Calculated properties

Within rev-vdW-DF2, Al(C2H5)3Br on Al-terminated D0₂₃-ZrAl3(110) is found to have a minimum adsorbate–surface Br–Al distance of 2.51 Å, a minimum adsorbate–surface C–Al distance of 2.49 Å, an Al–Br bond length in the adsorbate of 2.60 Å, a longest Al–C bond in the adsorbed species of 2.04 Å and a d_max(C-C) within the adsorbate of 1.54 Å.